| compound | symmetry | system | measured | method | remark | result |
|---|---|---|---|---|---|---|
| Ba₃Ge₂Se₇ | P2₁/c, No. 14 | - | - | HSE | - | calculated E_gap 2.60 eV |
| Mg3MoO6 | R3 | - | - | r2SCAN, for its lowest face | - | surface energy 0.97 J/m2 |
| Zr₂GeTe | P6₃/mmc, No. 194 | - | - | r²SCAN | - | E_f -0.78 eV per atom |
| Al₂ZnGeN₄ | I4̄2m, No. 121 | - | - | r²SCAN | - | density 4.73 g cm⁻³; E_compound − E_competing phases 9 meV/atom; atomisation energy per atom 4.93 eV per atom |
| W₂FeLi₄SbO₁₂ | P1, No. 1 | - | - | r2SCAN+U | - | average volume per atom 10.1 Å^3/atom |
| rutile-type silica | - | - | formation enthalpy -874.4 kJ/mol (stishovite, 298 K) | B3LYP | - | E_f -2.74 eV per atom |
| orthorhombic barium metaniobate | C222₁, No. 20 | point defect Ag(Ba) | - | the study of a defect (r2SCAN, against HSE06's band edges) | - | E_form (mid-gap Fermi level, growth conditions favoring the defect) 0.59 eV |
| Nb₅ZrC₅ | C2/m, No. 12 | O at infinite dilution | - | r²SCAN | - | E_sol(O_C) -4.62 eV; ΔH_sol(O on C site) at saturation 0.54 eV; relaxation volume of O on the C site -0.2 Å^3 |
| TiNbGa | P63/mmc | (11-20) surface | - | the study of adsorption in HSE06 (starting from r2SCAN's structures) | - | ΔE_O* (HSE06) -2.912 eV |
| Bi₄As₂Se₃ | P3̄m1, No. 164 | - | - | r2SCAN+rVV10 | - | bulk modulus B_0 39 GPa |
| GdBaO₂ | R3̄m, No. 166 | - | - | r²SCAN | - | density 7.81 g cm⁻³; E_compound − E_competing phases 90 meV/atom; atomisation energy per atom 5.89 eV per atom; electronic DOS g(E_F) 0.30 per eV per atom |
| Nb₄Tl₄O₁₃ | Pmma, No. 51 | neutral point defect Vac(O), O-rich conditions | - | r²SCAN | - | formation energy 1.45 eV |
| Nb₈Zn₁₅CaN₂₄ | P1, No. 1 | - | - | r2SCANh | - | average volume per atom 12.7 Å^3/atom |
| Ho₂C₂Se (101) surface | C2/c, No. 15 | - | - | r²SCAN | - | surface energy per unit area 0.75 J/m2 |
| C₂Te₂F₆ | P2₁/c, No. 14 | - | - | r2SCAN+rVV10 | - | total magnetic moment per atom 0.00 μ_B/atom |
| Sc₃C₂ | R3̄m, No. 166 | - | - | r2SCAN+D4 | - | density 3.17 g cm⁻³; E_compound − E_competing phases 51 meV/atom; electronic DOS g(E_F) 0.26 per eV per atom |
| barium indium tantalate (Ba₂InTaO₆) | Fm3̄m, No. 225 | - | - | HSE | - | smallest vertical energy difference, up to 5 eV, between the electron band and the next band near the conduction band edge in HSE06 0.00 eV |
| GaFe₇ (100) surface | I4/mmm, No. 139 | slab: large | - | RPBE | - | H adsorption energy (RPBE) -0.63 eV; CH₃ adsorption energy (RPBE) 0.51 eV; RPBE-calculated ΔE_ads(H) − ΔE_ads(CH₃) -1.15 eV |
| HfTiN2 | P4/mmm | - | - | r²SCAN | - | E_f -1.91 eV per atom |
| Mn₃CaLi₂₄Cl₃₂ | I4/mmm, No. 139 | - | - | r2SCAN+U | - | bulk modulus B_0 30 GPa |
| melilite-type CdBa₂Ge₂O₇ (001) surface | - | atoms: as cut | - | r2SCAN+rVV10 | - | E_vac − E_VBM (semilocal DFT) 1.92 eV; E_vac − E_CBM (semilocal DFT) -1.54 eV |
| WZrO₅ | C2/c, No. 15 | - | - | HSE | - | average volume per atom 17.6 Å^3/atom |
| ErAgW2O8 | C2/m | neutral O vacancy | - | r²SCAN | 4f moments left out | vacancy-induced change in total magnetic moment 0.00 μ_B |
| ordered CuGa₀.₅Al₀.₅Se₂ | I4̄, No. 82 | - | - | r2SCAN+rVV10 | - | average volume per atom 21.4 Å^3/atom |